Computed values

When a surface Ti atom (bonded to 5 N, and to O of the adsorbate; 0.1 Å below the adsorbate-free surface's top heavy atom; one of 4 alike) beside intact adsorbed Mo(CO)6 on pristine TiN(100) (coverage 0.86 × 10¹⁴ cm⁻²) is calculated with r2SCAN on r2SCAN+rVV10 geometries, the atoms-in-molecules (AIM) charge on Ti in the ground state is 1.88 e, the QTAIM charge of Ti in the presence of the core hole, including the hole's charge is 1.50 e and the spread of initial-state Ti 2p3/2 binding-energy shifts over like sites (maximum minus minimum) is 0.08 eV. We ran r2SCAN on r2SCAN+rVV10 geometries on a surface Ti atom (bonded to 7 Si, and to Cl of the adsorbate; 0.1 Å above the adsorbate-free surface's top heavy atom) beside reacted AlCl3 (inserted into a surface bond) on clean C54-TiSi₂(001) (coverage 0.64 × 10¹⁴ cm⁻²) (remark: the thin slab distorts; the surface is metastable, as it has a lower form; other products may be lower) and found that its atoms-in-molecules (AIM) charge on Ti in the ground state is 1.31 e and its QTAIM charge of Ti in the presence of the core hole, including the hole's charge is 0.91 e. We ran DFT (r2SCAN) on interstitial H in rutile TiO2 (P42/mnm) (charge +1) and found that its Ti Bader charge (one atom, 2.6 Å from the defect center) is 2.33 e, its O Bader charge (one atom, 2.9 Å from the defect center) is -1.18 e, its avg. Bader charge (2 Ti sites, 3.1 Å from defect center) is 2.34 e, its avg. Bader charge (2 O sites, 3.2 Å from defect center) is -1.17 e, its O Bader charge (one atom, 4.0 Å from the defect center) is -1.16 e and its avg. Bader charge (2 O sites, 4.2 Å from defect center) is -1.15 e.